Calculated properties

Within Boltzmann equation in the hybrid HSE06, Ge3Sb4O12 [I-43d] is found to have a mean relative phonon linewidth at 300 K (BTE, HSE06) of 2.22 %.